Formula & Symmetry & Functional & avg. NN distance at the Ge site (5 neighbors) [Å] \\
\hline
Ge6S5 & C2/m, monoclinic & DFT (PBEsol) & 2.660 \\